Calculated properties

compound; space group; case; theory; remark; result
CoPt2; Immm; -; MACE-MPA-0 (machine-learned potential); -; mean atomic volume 14.3 Å³/atom
CuIr₃; Pmmm; -; PET-OMAD-S (machine-learned potential); -; "Hill-averaged shear modulus GH 158.5 GPa; isotropic Young's modulus in the Voigt–Reuss–Hill (VRH) scheme 403.8 GPa; νH 0.274; polycrystalline longitudinal sound velocity 5.078 km s⁻¹; isotropic aggregate VS 2.835 km s⁻¹; Debye characteristic temperature from elastic data 394.9 K"
HfMnBr₆; R-3; -; PBEsol+SOC; -; "largest on-site spin moment 4.379 Bohr magnetons; largest single-atom μ_orb (magnitude) 0.012 Bohr magnetons"
BaSrTe2; P4/mmm; +1% uniaxial strain along [001]; r2SCAN; -; mean transverse normal strain -0.116 %
YBa₂S₃; P-3m1; -; PET-OMat-S (machine-learned potential); -; "Hill-averaged shear modulus GH 32.30 GPa; isotropic Young's modulus in the Voigt–Reuss–Hill (VRH) scheme 80.60 GPa; second-order elastic constant C11 89.80 GPa; second-order elastic constant C12 25.63 GPa; second-order elastic constant C13 39.54 GPa; second-order elastic constant C33 92.25 GPa"
AlZnScO₄; R3m; -; r2SCAN; without LO-TO splitting; top zone-centre optical mode 710 cm^-1
PbCaF₄; P4/mmm; -; PET-OMAD-S (machine-learned potential); -; mean atomic volume 15.1 Å³/atom
Co₂CaB₂N; I4/mmm; -; HSE06; doubtful: the cell isn't fully relaxed; mean atomic volume 10.9 Å³/atom